* ordered In0.75Al0.25As (space group P-43m), H_As, alloy with ordered site occupancies: r2SCAN+rVV10 r_min(H–Al), charge state q = +2 1.64 Å, off-centre displacement of the H atom at charge +2 0.76 Å, r_min(H–Al), charge state q = 0 1.70 Å, off-centre displacement of the H atom at charge 0 1.29 Å
* wurtzite aluminium nitride (space group P63mc), H_N: DD-RSH-CAM r_min(H–Al), charge state q = -2 1.74 Å, off-centre displacement of the H atom at charge -2 1.34 Å
* cubic aluminium antimonide, H_i: DD-RSH-CAM r_min(H–Al), charge state q = +1 1.78 Å, r_min(H–Al), charge state q = -1 1.80 Å